First-principles data

formula  space group  case  theory  remark  result  lab value
hexagonal TaWMo₂Se₈  P6̄m2  Hf_Mo, substitution level 1/6  MACE-MPA-0 (machine-learned potential)  doubtful: it includes the strain energy of another functional's geometry  substitution energy -1.07 eV  -
rhombohedral Sc₂GaAl₂N₅  R3̄m  -  HSE06  -  energy of formation -1.31 eV/atom  -
monoclinic Sn₂GeTe₄  C2/m  -  r2SCAN  -  bulk modulus 37 GPa  -
PbSn5Se6  C2/m  -  PBEsol  -  lattice constant a 7.319 Å; lattice constant b 12.67 Å; lattice constant c 7.319 Å; density 6.616 g/cm³; mean distance to the nearest neighbour 2.964 Å; β of the conventional cell 109.5 °  -
corundum-type indium(III) oxide(0001) surface  R3̄c  4.9-Å-thick slab  r2SCAN  -  electron affinity 4.05 eV  In2O3 (Ia-3): electron affinity = 4.5 eV
trigonal YScSe₂  P3̄m1  neutral Sc_Y, supercell size: 36 atoms  HSE06  -  density of states within about 0.4 eV of the Fermi level 0.470 states/eV per atom  -
monoclinic Ba₄Sr₂Ca₃(010) surface  C2/m  9.3-Å-thick slab  PET-OMat-S (machine-learned potential)  -  surface energy 0.29 J/m2  -
orthorhombic CaCuSn  Pnma  In_Sn, substitution level 1/8  r2SCAN  -  lattice constant a 7.393 Å; lattice constant b 4.559 Å; lattice constant c 7.850 Å; mean distance from the doped site to its 4 nearest neighbours 2.736 Å; change in volume per atom 0.120 %  -
tetragonal RuRh₂  I4/mmm  neutral Vac_Ru, supercell size: 27 atoms, chemical potential limit: Ru-rich  r2SCAN  -  defect formation energy 2.24 eV  -
trigonal La₉Al₃O₂  P3̄m1  -  r2SCAN  -  density of states within about 0.4 eV of the Fermi level 0.857 states/eV per atom  -
MnRhIrSi  F-43m  -  HSE06  -  net moment 1.26 μB/atom  -
hexagonal Bi₂Ge₃O₉  P6₃/m  Mg_Bi, substitution level 1/4  DD-r2SCANH  doubtful  net spin moment of the cell 1 μB  -
orthorhombic In₂GaAlAs₄  Amm2  -  PBEsol  -  energy of formation -0.27 eV/atom  -
Ba2Se3  I41md  (110) surface, 12.8 Å film  r2SCAN+SOC  -  calculated band gap 1.42 eV  -
monoclinic NiVO₄(001) surface  C2/m  6.0-Å-thick slab  r2SCAN  -  surface energy 0.44 J/m2  -
tetragonal Zr₂PdAl  P4/mmm  Hf_Zr, substitution level 1/16  rev-vdW-DF2  doubtful: it includes the strain energy of another functional's geometry  substitution energy 0.00 eV  -
chalcopyrite ZnSnAs2  I-42d  Pt substituting for Sn, 1 in 8  r2SCAN  -  calculated gap between filled and empty levels 0.000 eV  -
Ti2Ni2Zn3  R-3m  -  PBEsol  -  volume 13.5 Å³/atom  -
Na2UO4  Pbam  (100) surface, 14.2 Å film  HISS+SOC  -  calculated smallest direct gap 4.256 eV  -
HfMoAs  P31m  Sn substituting for As (9-fold site), 1 in 9  HSE06  doubtful: it includes the strain energy of another functional's geometry  substitution energy 2.13 eV  -
BaCu2Si  P63/mmc  -  r2SCAN  -  density of states within about 0.2 eV of the Fermi level 0.362 states/eV per atom  -
tetragonal Mg₂ZrRh  I4/mmm  -  PBEsol  -  volume 19.1 Å³/atom  -
Sr2RuRhSi2  P-4m2  neutral B interstitial, 24-atom cell, from the pure elements  r2SCAN  doubtful: it includes the strain energy of another functional's geometry  defect formation energy 1.15 eV  -
tetragonal YCu₄P₂  P4₂/mnm  -  PBEsol  -  density of states within about 0.4 eV of the Fermi level 0.259 states/eV per atom  -